Simulation summary

Mg_3 on Ru(0001) with 1 ML of H in fcc hollows, most stable of the structures adsorbed flat by r2SCAN+rVV10 -> minimum Mg–Mg distance within the cluster 2.95 angstrom, closest contact with a surface H atom 2.04 angstrom, total Hirshfeld spin moment of the cluster 0.0 μB, E$_{adh}$ (vs. isolated cluster at its as-adsorbed geometry, positive if bound) 5.11 eV
Mg_5 on clean TaC(100), most stable of the structures adsorbed flat by r2SCAN+rVV10 -> minimum Mg–Mg distance within the cluster 3.07 angstrom, closest contact with a surface C atom 2.18 angstrom, total Hirshfeld spin moment of the cluster 0.0 μB, E$_{adh}$ (vs. isolated cluster at its as-adsorbed geometry, positive if bound) 8.51 eV